Formula, Symmetry, Case, Method, Remark, Result
gas-phase dissociative ionization e⁻ + PtMe3 → PtMe2 + CH3⁺ + 2 e⁻, -, -, r2SCAN-D4//ωB97X-D3(BJ), not checked against measurements, thermochemical onset at 0 K 11.44 eV
zinc-blende SiGe, F-43m, "Tc on Si's site, an ordered alloy, net spin 1 μB at charge 0 and 0 μB at charge -1", r²SCAN, -, mass-weighted structural difference ΔQ = (Σ mi ΔR_i²)^½ between charge states 0 and -1 0.80 amu^½ Å; largest atomic displacement between the 0 and -1 charge states 0.04 Å
GaAs (F-43m) with Bi on 3.12% of the As sites (6.9×10²⁰ cm⁻³), -, "periodic array of neutral dopants, at the undoped r2SCAN lattice, no spin-orbit coupling", TASK on r2SCAN geometries, not checked against measurements, "doped-to-undoped conduction band velocity ratio at the filling level for one electron per dopant, corrected for supercell band folding 1.01; unfolded conduction-band spectral weight at the Fermi level expected for one electron per dopant 97 %; Bi contribution to the conduction band at the energy reached by filling it with one electron per dopant 0.8 %; projected weight of the undoped conduction band on the atom to be replaced, at the level one electron per dopant would reach 1.2 %"
Si(100)-(2×1) passivated with one F per dimer atom (two per dimer), -, "etch step F2(g) → F (on a further Si) + F (on a further Si and a further Si), with the surface's Si-Si parted (the first reaction of F2 near the Si-Si back bond of (*Si)SiF3; once the site has reacted with 2 F2), periodic surface cell, 1.18 nm² in area", RPBE//r2SCAN+rVV10, r2SCAN+rVV10 missed its lab check on barriers; a lower path may exist; another bond may react more easily; the saddle may be that of another motion, activation barrier relative to the adsorbed state 0.30 eV; apparent activation barrier relative to the separated reactants 0.42 eV; reverse activation energy 5.17 eV; max_(i<j) (Ej − Ei) along the reaction path 0.42 eV
amorphous 3:1:2 indium-gallium-zinc oxide, -, "O atom (bonded to 2 In, 1 Ga and 2 Zn; to 1 In, 1 Ga and 2 Zn without the defect; 3.29 Å from the defect) at interstitial H (charge -1; as H on metal; nearest metals In at 1.7 Å, Ga at 1.9 Å, Zn at 2.9 Å, Ga at 3.0 Å and Ga at 3.2 Å)", LAK on r2SCAN geometries, "such values missed their lab check; a learned potential made the glass; usually not the lowest form at this charge; the sign means little, as η is near 1", ¹⁷O quadrupole coupling C_Q (eQV_zz/h) -1.68 MHz
alpha-GaN, -, "aluminum–vacancy complex (Al_Ga–Vac_Ga), charge 0, spin 3/2, about Cs symmetry, nucleus: Ga with 4 N at 1.93 to 1.95 Å, 1.93 Å from the atom with the most spin, mean of 2 alike", PBEsol on HSE06 geometries, the isotropic part lacks core polarization, Fermi contact term for ⁶⁹Ga -26.2 MHz; ⁶⁹Ga anisotropic hyperfine parameter b (A∥ = a + 2b) 1.10 MHz
NH₂NH* → NH₂* + NH* on Rh(111), -, -, optB88-vdW//rev-vdW-DF2, the same calculation in rev-vdW-DF2 missed its lab check, energy barrier for the surface reaction from the adsorbed initial state 0.67 eV
clean RuAl(110) surface, -, "surface Ru atom (bonded to 6 Al and 4 Ru, and to Cl of the adsorbate; level with the adsorbate-free surface's top heavy atom; one of 2 alike) beside reacted ClF3 (split into Cl (on Al and Ru), F (on Al and Ru) and 2 × F (on Al)), surface coverage 1.00 nm⁻²", r2SCAN+rVV10, other products may be lower, shortest Ru–Al bond length 2.48 Å; Ru-Al bond length (max) 2.72 Å; shortest Ru–Ru bond length 2.76 Å; length of the longest ruthenium–ruthenium bond 3.23 Å; d(Ru–Cl_ads) 2.53 Å
an adlayer of atomic N on Al/Ni-terminated NiAl(110), -, 0.94 nm² cell, rev-vdW-DF2, not checked against measurements; lies above a mixture of thinner and denser layers in rev-vdW-DF2, mean energy of formation per adsorbate from N₂(g) at 4.3 per nm² -0.09 eV
bilayer of α-In2Se3 (fourfold side down) in AbBcA BcCaB stacking, -, "stacking sequence read from the bottom up, capital letters denote anions", HSE06 on r2SCAN+rVV10 geometries, "not checked against measurements; a layer's own planes slip at some shifts, so it may keep its form only by symmetry", theoretical bandgap 0.2 eV
Hf₀.₅Zr₀.₅O₂ in the tetragonal P42/nmc phase with 6.25% scandium and 3.12% tungsten substitution on the cation sublattice, -, "fully relaxed, single Zr₁₅Hf₁₄Sc₂WO₆₄ SQS", HSE, not checked against measurements, "pseudocubic lattice parameter, shortest axis 5.066 Å; middle pseudocubic lattice parameter 5.067 Å; longest edge of the pseudocubic cell 5.194 Å"
alpha-quartz SiO₂, #154, "phosphorus–vacancy complex (P_Si–Vac_Si), charge 0, spin 1/2, about C1 symmetry, nucleus: Si with 4 O at 1.60 to 1.61 Å, 4.16 Å from the atom with the most spin", PBEsol on HSE06 geometries, -, spin-up minus spin-down electron count in the atom's Voronoi cell 0.000 electrons
BaOs2P2, I4/mmm, r2SCAN structure, HSE, -, average Fermi velocity 5.85 ×10⁵ m/s
isolated neutral Na–Cl diatomic system, -, "different orbitals for different spins, lowest state found", scalar-relativistic CCSD(T), unlike r2SCAN's, Nα − Nβ at R = 0.125 Å 2; Nα − Nβ at R = 0.15 Å 2; Nα − Nβ at R = 0.2 Å 2; Nα − Nβ at R = 0.25 Å 2; Nα − Nβ at R = 0.3 Å 2; Nα − Nβ at R = 0.45 Å 0.00
gaseous CrBr4⁺, -, "doublet, cation of: chromium tetrabromide", ωB97X-D3(BJ), a ground state's spin is unsure, zero-point energy EZP 0.130 eV; harmonic frequency of the softest vibrational mode 79 cm^-1; highest ν_harm 466 cm^-1
reaction Al(acac)(CH3)* → Al(acac)* + CH3* on Al-terminated θ-CuAl2(001), -, acac: acetylacetonate, optB88-vdW//rev-vdW-DF2, the same calculation in rev-vdW-DF2 missed its lab check, energy barrier for the surface reaction from the adsorbed initial state 1.53 eV
a-SiC:H with 42 at.% H (modeled as Si₄₀C₄₄H₆₀), -, "one Ne atom, in one cell's bottleneck window, ringed by 12 silicon and 12 carbon atoms, centered 1.52 Å from the nearest atom of the unperturbed matrix, closest approach 1.95 Å between neon and hydrogen", r2SCAN on r2SCAN+rVV10 geometries, not checked against measurements; the glass is a bond-switching model, "percolation barrier for permeation through the glass, measured from the free gas 1.09 eV; diffusion barrier (highest point on the lowest-barrier path through the glass, relative to the lowest-energy site) 1.02 eV"
bare a-InGaZnO₄, -, "surface Ga atom (bonded to 4 O, and to Cl of the adsorbate; 1.8 Å below the adsorbate-free surface's top heavy atom) beside intact adsorbed SiHCl3, surface coverage 0.86 nm⁻²", r2SCAN on r2SCAN+rVV10 geometries, "one small patch, and a learned potential made the glass; partly dissociated, with a bond stretched by over 18%; at best metastable, as a reacted form is lower", "Ga Bader charge (ground state) 1.85 e; Bader charge on core-ionised Ga, counting the hole's positive charge 2.21 e"
"bare Cu(111) versus methylated amorphous SiO₂ (a model of SiOCH), with 2.8 Si-CH₃ and 1.4 OH per nm²", -, "initial uptake of RuO4 after the inhibitor diethyl sulfide (100 Pa; a layer with a one-molecule gap in each cell wherever it stays), under 10 Pa of precursor", transition-state theory on optB88-vdW//r2SCAN+rVV10 (no better than guessing on published processes), "r2SCAN+rVV10 missed its lab check on sticking probabilities; first steps on ideal surfaces, not a film's selectivity; one patch of a glass that a learned potential made; the slab may have a lower form; this approach missed its lab check on selectivity; uptake on Cu(111) is rough; uptake on SiOCH may be too low", log10(R_Cu(111)/R_SiOCH) for uptake at 150 °C 12.0; log10(R_Cu(111)/R_SiOCH) for uptake at 250 °C 10.5; log10(R_Cu(111)/R_SiOCH) for uptake at 350 °C 9.5
ferroelectric NbLiO₃, -, sodium at the niobium position, r²SCAN, this charge state isn't settled, "shortest Na–O bond length, q = 0 2.08 Å; displacement of Na from the lattice site in charge state 0 0.47 Å; shortest Na–O bond length, q = -4 2.17 Å; displacement of Na from the lattice site in charge state -4 0.04 Å"
a-Si₃N₄ with 4.3 NH₂/nm² and 4.3 NH/nm², -, "reaction N-H* + SiMe2(tBu)(NMe2) → N-SiMe2(tBu)* + HNMe2 (SiMe2(tBu)(NMe2) = (tert-butyl)(dimethylamino)dimethylsilane), 1.16 nm² of surface per supercell", r2SCAN+rVV10, this method missed its lab check on barriers; its edge-sharing tetrahedra may be unusually reactive; one patch of a glass that a learned potential made; the slab has a lower form, activation energy from the adsorbed state 1.59 eV; ΔETS (vs. separated reactants) 0.87 eV
α-Al₂O₃, -, "oxygen self-interstitial, charge +1, spin 1/2, about C1 symmetry, nucleus: Al with 6 O at 1.81 to 1.98 Å, 2.44 Å from the atom with the most spin", DD-PBE0 on HSE06 geometries, the isotropic part lacks core polarization, ²⁷Al Fermi contact coupling A_iso 5.05 MHz; b(²⁷Al) = (A∥ − A_iso)/2 1.62 MHz
zinc-blende SiC, -, "copper at the carbon position, charge state +3, Cu relaxed off-center, resembling an interstitial–vacancy pair, free-carrier scattering neglected", PBEsol (partly with r2SCAN force constants) + T-matrix and Boltzmann transport, "the same calculation in r2SCAN missed its lab check on dopants that give free carriers; the defect's scattering is probably a little low; may not be converged in the phonon mesh; rough, as it's largely extrapolated to long waves; from a small supercell, whose images affect the defect strongly", "lattice thermal conductivity κL (300 K, 1e21 defects/cm³) 57.8 W/(m·K)"
reaction SnI₄(g) + e⁻ → SnI₃⁺(g) + I(g) + 2e⁻, -, -, B2GP-PLYP-D3(BJ)//ωB97X-D3(BJ), not checked against measurements, thermochemical onset at 0 K 9.93 eV